Simulation summary

Within r2SCAN+rVV10, acetic acid adsorbed on bare MgO(100) (coverage 0.71 per nm², intact) (remark: at best metastable, as a reacted form is lower in r2SCAN+rVV10) is found to have an E_ads (negative for stable adsorption) of -0.62 eV. Within HSE06-D3//r2SCAN+rVV10, Ta(NMe2)5 adsorbed on a free monolayer of WSe2 (adsorbed without dissociation, 0.66/nm²) (remark: not checked against measurements) is found to have an E_ads (negative for stable adsorption) of -1.22 eV. GaMe3 adsorbed on bare bixbyite In2O3(111) (adsorbed without dissociation, 0.56/nm²) was studied in HSE06-D3//r2SCAN+rVV10 (remark: not checked against measurements; at best metastable, as a reacted form is lower in r2SCAN+rVV10), where its E_ads (negative for stable adsorption) equals -1.65 eV. HexSH adsorbed on amorphous HfO2 with 6.7 OH per nm² (adsorbed without dissociation, 0.84/nm²) was studied in HSE06-D3//r2SCAN+rVV10 (remark: not checked against measurements; one small patch, and a learned potential made the glass), where its E_ads (negative for stable adsorption) equals -1.46 eV. the SiBr3Cl–MoSi2(110) adsorption system (tetragonal substrate, molybdenum/silicon surface termination) was studied in r2SCAN+rVV10//rev-vdW-DF2 (remark: the same calculation in rev-vdW-DF2 missed its lab check), where its adsorption energy (negative values indicate binding) equals -2.31 eV and its formation energy referenced to gas-phase HCl, SiH4, HBr and H2 equals -5.48 eV. HfCl4 adsorbed on AlN(0001), with OH on three in four of the top Al atoms and H2O on the rest (coverage 1.00 per nm², intact) was studied in rev-vdW-DF2//r2SCAN+rVV10 (remark: not checked against measurements; the slab has an unscreened polarization field; the surface is metastable, as it has a lower form; at best metastable, as a reacted form is lower in r2SCAN+rVV10; a bond of the surface opens), where its E_ads (negative for stable adsorption) equals -1.85 eV. RuCp2 adsorbed on Si(100)-(2×1), with one Cl on each dimer atom (coverage 0.85 per nm², intact) was studied in rev-vdW-DF2//r2SCAN+rVV10 (remark: not checked against measurements), where its E_ads (negative for stable adsorption) equals -0.47 eV. CH3NCH2 adsorbed on an aluminum-terminated γ-TiAl(110) slab was studied in r2SCAN+rVV10//rev-vdW-DF2 (remark: the same calculation in rev-vdW-DF2 missed its lab check; the slab's lower magnetic state isn't used), where its adsorption energy (negative values indicate binding) equals -1.66 eV and its E_form (ref. CH4(g), NH3(g), H2(g)) equals 1.84 eV. Within rev-vdW-DF2//r2SCAN+rVV10, TiCl4 adsorbed on bare Ge(100), with buckled dimers (p(2×2)) (coverage 0.78 per nm², intact) (remark: the same calculation in r2SCAN+rVV10 missed its lab check) is found to have an E_ads (negative for stable adsorption) of -0.90 eV. adsorbed H2Se on amorphous SiO2 at an OH coverage of 4.1 groups per nm² (adsorbed without dissociation, 0.69/nm²) was studied in ωB97M-V//r2SCAN+rVV10 (remark: the same calculation in r2SCAN+rVV10 missed its lab check; one small patch, and a learned potential made the glass; the surface is metastable, as it has a lower form), where its E_ads (negative for stable adsorption) equals -0.47 eV. Within rev-vdW-DF2//r2SCAN+rVV10, EtNH2 adsorbed on hydroxylated anatase TiO2(001), with 4.7 terminal OH per nm² (adsorbed without dissociation, 0.78/nm²) (remark: not checked against measurements; the real surface's reconstruction is left out; at best metastable, as a reacted form is lower in r2SCAN+rVV10) is found to have an E_ads (negative for stable adsorption) of -0.98 eV. Within rev-vdW-DF2//r2SCAN+rVV10, SiMe2(NMe2)2 adsorbed on hydroxylated rutile SnO2(110), with 4.7 terminal OH and 4.7 bridging OH per nm² (coverage 0.78 per nm², intact) (remark: not checked against measurements; depends on the slab's thickness) is found to have an E_ads (negative for stable adsorption) of -0.72 eV.